crystal  space group  case  functional  remark  result
the reaction Ni(CH2CHCH2)(Cp)* → Ni(CH2CHCH)(Cp)* + H* on Ni/Si-terminated NiSi(111) precovered with 2.6 N(CH3)2 per nm²  -  1.16 nm² cell  harmonic transition-state theory on optB88-vdW//rev-vdW-DF2  the same calculation in rev-vdW-DF2 missed its lab check on clean surfaces' barriers; the layer rearranges into a higher form than its reference, and a lower one may exist; the barrier may be too low, as DFT didn't follow the whole path; may be too fast, as any rise to the separated fragments isn't counted  200 °C forward rate constant, log10(k/s⁻¹) 1.1; 300 °C forward rate constant, log10(k/s⁻¹) 3.3; 400 °C forward rate constant, log10(k/s⁻¹) 4.7
protonolysis reaction Sn(CH3O)2Cl2(g) + CH3OH(g) → Sn(CH3O)3Cl(g) + HCl(g)  -  -  PW6B95-D3(BJ)//ωB97X-D3(BJ)  -  enthalpy of reaction at 298 K 61.4 kJ/mol
amorphous In-Zn oxide (In:Zn = 1:3)  -  Zn atom (bonded to 4 O at 1.95 to 2.02 Å), defect-free, quenched sample 6  r²SCAN  such values missed their lab check; a learned potential made the glass  ⁶⁷Zn quadrupole coupling C_Q (eQV_zz/h) 15.1 MHz; asymmetry η_Q of the quadrupole coupling tensor 0.37
Al4Sb3As  P-43m  interstitial Cl (Cl_i), chemically ordered alloy  DD-RSH-CAM  a lower state may be missing; this method missed its lab check  highest stable charge state 1 e; q_min (lowest stable charge state) -1 e
α-Al2O3  R-3c  interstitial Cu, net spin 1 μB at charge 0 and 0 μB at charge -1, in a metastable form at charge -1  r²SCAN  one charge is never the lowest (negative U); from an extrapolated curve; such values missed their lab check  E(q = -1, R_eq of q = 0) − E(q = -1, R_eq of q = -1) 1.21 eV; Huang–Rhys S of the final charge state -1 after a vertical transition at the geometry of charge state 0 34
amorphous In-Zn mixed oxide with a molar In-to-Zn ratio of 1:2  -  Zn atom (bonded to 5 O; 2.48 Å from the defect) at two interstitial H from a split H2 (charge 0; as one H on metal and a hydroxyl; the metals nearest to either H are Zn at 1.6 Å, Zn at 2.4 Å, Zn at 2.4 Å, Zn at 2.5 Å and In at 2.6 Å)  HSE06 on r2SCAN geometries  such values missed their lab check; a learned potential made the glass  ⁶⁷Zn quadrupole coupling C_Q (eQV_zz/h) 22.2 MHz
α-AlF3(01-12) with one extra AlF3 formula unit  -  ligand transfer F* + B(CH3)3 → CH3* + BF(CH3)2, which hands CH3 to the added Al atom (originally bonded to 5 F), cell area 1.92 nm²  RPBE//r2SCAN+rVV10  r2SCAN+rVV10 missed its lab check on barriers; a higher saddle may lie on the way; the saddle covers only a later part of the step; the saddle covers only part of the step  E_TS − E_products(ads) 0.54 eV
bare rutile GeO2(110)  -  recoil ejection of Ge from the surface, kick along the outward normal to the Ge atom, which has 6 Ge-O bonds to the surface and lies 1.09 Å below the highest atom, 1.07 nm² cell at 0 K, one trajectory after a recoil of 9.053 eV, the departing fragment being the kicked atoms with any ligands that hung on them, less any that have broken away  r2SCAN molecular dynamics  may be off, as the trajectory didn't conserve energy well  E_⊥ of the departing fragment at 10.76 fs 6.69 eV; E_⊥ of the departing fragment at 25.04 fs 4.23 eV; E_⊥ of the departing fragment at 42.11 fs 3.16 eV; E_⊥ of the departing fragment at 60.11 fs 1.91 eV; E_⊥ of the departing fragment at 87.11 fs 0.84 eV; E_⊥ of the departing fragment at 132.11 fs 0.18 eV
m-hafnium oxide  -  Sr–C complex (Sr_Hf–C_O), most stable geometry for each charge state  HSE06  not checked against measurements  relaxation volume for q = -1, E_F at the VBM 16.5 Å³; relaxation volume in charge state -1 with the Fermi level at the conduction band minimum 16.4 Å³
N dangling bond (backed by two Si) near the interface of Si3N4 on GaN(1-100)  -  depth in a-Si3N4 = 3.4 Å, relative to interface 2  HISS  one site in one model; the same calculation in HSE06 missed its lab check  trap energy E_T − E_V for the +1/0 transition, with respect to the GaN valence band 2.34 eV; trap energy E_T − E_V for the 0/-1 transition, with respect to the GaN valence band 2.69 eV
wurtzite gallium nitride  -  vacancy–Sn complex (V_N–Sn_Ga), charge +1, spin 1/2, about C1 symmetry, nucleus: Ga with 3 N at 1.90 to 1.93 Å, 3.24 Å from the atom with the most spin  PBEsol on HSE06 geometries  the isotropic part lacks core polarization  ⁶⁹Ga isotropic hyperfine coupling 394 MHz; dipolar hyperfine coupling T(⁶⁹Ga) (A∥ = A_iso + 2T) 25.6 MHz
Mo3Al  Pm-3n  Pd-for-Al substitution (Pd_Al)  r²SCAN  not checked against measurements  dissolution energy of Pd with elemental bulk Pd and Al as reference states 1.46 eV
formation of CH2CH2I* and H* from CH3CH2I* on the Ru(0001) slab with Cp preadsorbed at a surface density of 1.9 nm⁻²  -  A = 1.59 nm²  harmonic transition-state theory on r2SCAN+rVV10//rev-vdW-DF2  the same calculation in rev-vdW-DF2 missed its lab check on clean surfaces' barriers; any barrier to entering the layer is left out; the saddle is mainly another motion than the bond's breaking; may be too fast, as any rise to the separated fragments isn't counted; a reactant or product has no intact minimum; further bonds break past the saddle  log10 of the unblocked reaction probability per gas-surface encounter at 300 °C (no blocking by the layer) 0.0
amorphous In-Ga mixed oxide with a molar In-to-Ga ratio of 2:1  -  In atom (bonded to 5 O at 2.09 to 2.21 Å), non-defective cell, melt-quench realization 7  r²SCAN  such values missed their lab check, which had only other elements; a learned potential made the glass; the sign means little, as η is near 1  ¹¹⁵In quadrupole coupling C_Q (eQV_zz/h) -205 MHz; asymmetry η_Q of the quadrupole coupling tensor 0.98
TiN/Al0.67Sc0.33N/TiN stack in short circuit ((0001)-oriented wurtzite film, Ti-terminated (111) electrodes)  -  8 cation planes thick, ordered alloy with zigzag chains of the rarer cation, rock-salt TiN strained to fit the film, abrupt single-domain model, polarized from bottom to top, with one added H atom in the layer of cation plane 5 from the bottom, one per 55 Å², neutral cell, planes counted from the interface that the polarization points away from  r2SCAN+rVV10  not checked against measurements; the electrode is strained by up to 5.6%  layer-projected DOS at the Fermi energy, cation layer 1 0.047 per eV per cation; layer-projected DOS at the Fermi energy, cation layer 2 0.0096 per eV per cation; layer-projected DOS at the Fermi energy, cation layer 3 0.0013 per eV per cation; layer-projected DOS at the Fermi energy, cation layer 4 0.00039 per eV per cation; layer-projected DOS at the Fermi energy, cation layer 5 0.00021 per eV per cation; layer-projected DOS at the Fermi energy, cation layer 6 0.00083 per eV per cation
one F atom on a free-standing h-BN sheet, one layer thick, with a 21.8° tilt boundary of pentagonal and heptagonal rings containing N–N bonds  -  as landed from below on the face-asymmetric relaxed defect (upper side defined)  RPBE-D3(0) on r2SCAN+rVV10 geometries  -  total spin magnetic moment 1 μB
diamond cubic silicon  -  Fe–Au complex (Fe_i–Au_Si), charge 0, spin 3/2, about Cs symmetry, nucleus: Si with 4 Si at 2.34 to 2.40 Å and 1 Fe at 2.61 Å, 2.61 Å from the atom with the most spin  HSE06  -  atomic spin population (Voronoi partitioning) 0.027 electrons; s-projected spin magnetization within the atom's PAW sphere 0.003 electrons; spin-up minus spin-down p occupation in the atom's PAW sphere 0.014 electrons; atomic d spin population ρ_d (PAW sphere) -0.001 electrons
one Al adatom on Al(111) with substitutional Ag at x = 0.25 in the first atomic layer  -  -  transition-state theory on r2SCAN+rVV10  not checked against measurements; the added element's arrangement is assumed  hop frequency per pathway in the easiest direction at 25 °C 4.4e+08 s⁻¹; hop frequency per pathway in the easiest direction at 100 °C 2.8e+09 s⁻¹; hop frequency per pathway in the easiest direction at 250 °C 2.3e+10 s⁻¹; hop frequency per pathway in the easiest direction at 400 °C 7.6e+10 s⁻¹
bimolecular gas-phase exchange ReCl5 + Al(CH3)3 → Re(CH3)Cl4 + Al(CH3)2Cl  -  -  ωB97X-D3(BJ)  -  reacting Re-Cl bond length in reactant 1 2.29 Å; MBO(Re–Cl) for the reacting bond in the first reactant 1.04; q(Re) (Hirshfeld, reactant 1) 0.46 e; Al–C interatomic distance for the bond undergoing reaction in the second reactant 1.96 Å; Mayer bond order (MBO) of the reactive Al–C bond in the second reactant 1.05; Hirshfeld charge of the aluminum atom in the second reactant 0.59 e
decomposition of surface-bound CH3CH(CH3)OH to surface-bound CH3CH(CH3)O and H on Mo(110) with 5.3 coadsorbed Br atoms per nm²  -  A = 1.12 nm²  r2SCAN+rVV10//rev-vdW-DF2  the same calculation in rev-vdW-DF2 missed its lab check on clean surfaces' barriers; any barrier to entering the layer is left out  transition-state level on the energy profile, with the gas-phase reactant as zero -0.42 eV
IGZO (InGaZnO4)  P2/m  vacancy–N complex (V_Zn–N_O), cation-ordered cell, site O (3 In + 1 Zn, mean distance 2.12 Å), after capturing an electron site O (2 Ga + 2 Zn, mean distance 1.99 Å), total moment 0 μB for q = +3 and 1 μB for q = +2  HISS  it has rearranged away from the named sites; the same atoms are lower as another defect; an unsure charge correction  generalized coordinate change ΔQ, charge states +3/+2 4.94 amu^½ Å; largest shift in atomic position between the relaxed +3 and +2 charge states 0.37 Å
H atom transfer from adsorbed CH3C(CH2)NCHCHN to the Al-terminated NiAl(100) surface, leaving CH2C(CH2)NCHCHN*  -  -  optB88-vdW//rev-vdW-DF2  the same calculation in rev-vdW-DF2 missed its lab check  forward activation barrier from the adsorbed reactant 1.14 eV
Pca2₁ Hf0.5Zr0.5O2 with 6.25% Al on cation sites and 3.12% Cl on anion sites  -  mechanically free, single Hf15Zr15Al2O62Cl2 SQS, monodomain, long axis as 1, polarization as 3, sign of P taken from the fluorite reference  HSE06  not checked against measurements  elastic stiffness constant C11 230 GPa; elastic stiffness constant C22 374 GPa; elastic stiffness constant C33 369 GPa; elastic stiffness constant C23 117 GPa; elastic stiffness constant C13 47 GPa; elastic stiffness constant C12 91 GPa
bilayer of GaSe-type GaInTe2 (Te-Ga-In-Te from the bottom) in AbbA AbbA stacking  -  bottom-up stacking notation, uppercase anions  HSE06-D3(BJ) on r2SCAN+rVV10 geometries  not checked against measurements  electrostatic potential of the top vacuum region relative to the bottom one -201.1 mV
homogeneous gas reaction in which IrH(PF3)3 oxidatively adds HI to afford IrH2I(PF3)3  -  -  PW6B95-D3(BJ)//ωB97X-D3(BJ)  the same calculation in ωB97M-V missed its lab check on transition metals' reaction enthalpies  enthalpy of reaction at 298 K -153.9 kJ/mol
interstitial H near the interface of SiO2 on Si0.75Ge0.25(110) strained to Si  -  9.4 Å into the Si0.75Ge0.25 from interface 2, bonded to 1 Ge + 1 Si at charge +1, bonded to 1 Si at charge -1  HSE06  one site in one model; includes a wider rearrangement of the stack; its depth differs with its charge; this method missed its lab check  trap energy E_T − E_V for the +1/-1 transition, with respect to the Si0.75Ge0.25 valence band 0.51 eV; depth of the (+1/-1) level below the Si0.75Ge0.25 conduction band minimum 0.38 eV; +1/-1 trap level above the valence band edge of amorphous SiO2 4.36 eV; E_C − E_t (+1/-1, a-SiO2) 3.11 eV
reaction TiCpCl3* + H* → TiCpCl2* + HCl* on N/Ti-terminated TiN(100)  -  -  optB88-vdW//rev-vdW-DF2  the same calculation in rev-vdW-DF2 missed its lab check; an adsorbed state has a lower form, perhaps behind a barrier; only an estimate, as no saddle converged; a reactant or product has no intact minimum  E_a relative to separately adsorbed reactants 0.76 eV
amorphous In-Ga-Zn oxide (In:Ga:Zn = 2:1:3)  -  O atom (bonded to 1 In, 1 Ga and 2 Zn; 3.89 Å from the defect) at an O vacancy holding two H (charge 0; as two H on metals; the missing O was bonded to 3 In and 1 Zn; nearest metals In at 2.0 Å, Zn at 2.3 Å, In at 2.5 Å, In at 2.5 Å and Zn at 2.6 Å)  HSE06 on r2SCAN geometries  such values missed their lab check; a learned potential made the glass  ¹⁷O C_Q 2.64 MHz
unmodified rhodium (111)  -  ordered monolayer of the amine C4H11N (R-NH2 → RNH2*, R = butyl), 4.6 × 10¹⁴ molecules/cm², 2 per cell  rev-vdW-DF2  this kind of calculation missed its lab check  molecular layer thickness, taken as the vertical distance from the uncoated surface's top atom to the layer's top atom, H not counted 6.9 Å
In-Ga-Zn oxide (amorphous, 2:1:1 metal atomic ratio)  -  Zn atom (bonded to 4 O at 1.91 to 2.12 Å), non-defective cell, melt-quench realization 8  HSE06 on r2SCAN geometries  such values missed their lab check; a learned potential made the glass; the sign means little, as η is near 1  ⁶⁷Zn quadrupole coupling C_Q (eQV_zz/h) -23.6 MHz
Cl/GaAs(110) at a coverage of 3.0 atoms/nm² on the initially bare surface  -  recoil ejection of GaCl from the surface, outward-normal kick to the whole GaCl group incl. shared ligands, 3 Ga-As and 1 Cl-Ga bonds to the surface, Ga 1.91 Å below the highest atom, 1.35 nm² cell, 0 K  r²SCAN  not checked against measurements  energy to remove a neutral GaCl fragment to infinity without any relaxation 4.88 eV
monoclinic (P21/c) Hf0.5Zr0.5O2 with La on 3.12% of the cation sites and F on 1.56% of the anion sites  -  stress-free, one quasi-random Zr16Hf15LaO63F cell  r²SCAN  not checked against measurements  energy referenced to the polar Pca21 structure -47.4 meV per formula unit